compound & symmetry & case & theory & formation energy with respect to competing phases (LDA) [meV/atom] \\
\hline
orthorhombic Bi5Te7Y6 & #21 & compare: mixture & LDA against the same mixture & 4 \\
cubic BiPd2Sm & #225 & compare: mixture & LDA against the same mixture & 103 \\
trigonal MgNaSr & #156 & compare: mixture & LDA against the same mixture & 25 \\
trigonal N6TiZr5 & #164 & compare: mixture & LDA against the same mixture relaxed again & 28 \\
rhombohedral CaN2Nb & #166 & compare: mixture & LDA against the same mixture relaxed again & -72 \\
monoclinic BaLi2O8W2 & #15 & compare: mixture & LDA against the same mixture relaxed again & 39 \\
cubic CoFe2Ni & #225 & compare: mixture & LDA against the same mixture relaxed again & 104 \\